Computed values

Calculations on trigonal BaMnTeO₆ in P312 with r2SCAN meta-GGA yield a computed energy gap of 2.2 eV.

Calculations on Ti5Sn3 in P63/mcm with r²SCAN, harmonic yield a maximum phonon frequency (r2SCAN) of 322 1/cm, a lowest phonon frequency at cell-doubling wave vectors from r2SCAN (negative values denote imaginary modes) of 48 1/cm and a first phonon bandgap edge ratio f_upper/f_lower from r2SCAN (1 when no gap exists) of 1.03.

Calculations on tetragonal AgZn₂AlTe₄ in I4̄2m with r²SCAN+rVV10 yield a r2SCAN-BTE phonon thermal conductivity at 300 K, maximised over all directions of 4.65 W/(m K).

Calculations on a (201̄) slab of B-type Y₂O₃ with r2SCAN meta-GGA yield an IP of 6.4 eV.

Calculations on pilsenite (Bi₄Te₃) with r²SCAN+rVV10 yield a net spin moment of 0.0 Bohr magnetons per atom.

Calculations on a (001) slab of tetragonal CsZn₄P₃ in P4/mmm with r²SCAN+rVV10 yield an IP of 1.4 eV.

Calculations on cubic Hf₂ReZn in Fm3̄m with r2SCAN meta-GGA yield a cell volume per atom of 18 Å³ per atom.

Calculations on the (310) surface of Ti5N4 in I4/m with r2SCAN meta-GGA yield a WF of 3.0 eV.

Calculations on spinel MnFe₂O₄ in Fd3̄m with r²SCAN+U with independent particles and r²SCAN+U's gap yield a spread in the absorption edge across light polarizations of 0.00 eV, an independent-particle electronic dielectric constant of 5.86, an absorption coefficient at 589 nm of 7.54 per μm and a maximum theoretical power conversion efficiency (PCE) of a solar absorber layer 30 nm thick of 6.4 %.

With Boltzmann equation in r²SCAN, we obtain for Mg2VN3 in Cmc21 a fraction of the phonon thermal conductivity carried by interband tunneling at 300 K (r2SCAN BTE) of 0.99 %, a ratio of maximum to minimum directional lattice thermal conductivity at 300 K from the Boltzmann transport equation with the r2SCAN functional of 1.24, a smallest eigenvalue of the κ_L tensor at 300 K (r2SCAN-BTE) of 30.34 W/(m K), a mean fractional phonon linewidth at T = 300 K from r²SCAN Boltzmann transport calculations of 0.78 % and an average κ_L (r2SCAN, 300 K) of 34.8 W/(m K).

With r2SCAN meta-GGA, we obtain for a (213̄0) slab of trigonal MgHg₇O₈ in P3m1 (remark: perhaps lowered by a distortion) a γ_surf of 0.4 J/m^2.

Calculations on orthorhombic ZnGa₂GeN₄ in Pmn2₁ with r2SCAN meta-GGA yield a D_calc of 6.10 g/cm3, an energy above the convex hull of competing phases of -1 meV per atom and a cohesive energy per atom of 4.27 eV/atom.

With r²SCAN, Reuss's bound at 300 K, we obtain for MgAl₂O₄ spinel in Fd3̄m a r2SCAN Reuss-averaged bulk modulus at 300 K of 193.1 GPa. Measurements on it find a bulk modulus of 197.9 GPa (spinel, 298 K, adiabatic, from single-crystal constants).

Calculations on rhombohedral ZrNb₃C₄ in R3̄m with G0W0 from r²SCAN yield an inelastic lifetime τ of 2 eV electrons in the G0W0 approximation of 8.0 fs, an electron IMFP at 2 eV (G0W0) of 3.7 nm, an electron IMFP at 5 eV (G0W0) of 1.5 nm, a G0W0 quasiparticle lifetime of holes 2 eV below the Fermi level of 12.8 fs and a hot-hole inelastic mean free path λ_h at 2 eV from one-shot GW of 9.2 nm.

With r²SCANh, we obtain for ilmenite-type ZnTiO₃ a static relative permittivity of 24. When ZnTiO3 (R-3) is measured, the static permittivity is 19 (ilmenite, ceramic, microwave, 10 GHz).

With r²SCAN with the coupling to phonons, we obtain for monoclinic La₂Pt₃Si in P2₁/m a r2SCAN Sommerfeld coefficient of 12.40 mJ/(mol K²).